Calculated properties

| Formula | Symmetry | Method | Remark | Elastic constant C11 [GPa] | Elastic constant C12 [GPa] | Elastic constant C44 [GPa] |
|---|---|---|---|---|---|---|
| BaTiIrGa | F-43m | DFT-PBEsol | doubtful: the cell is unstable against strain in DFT | 130.4 | 90.87 | -60.08 |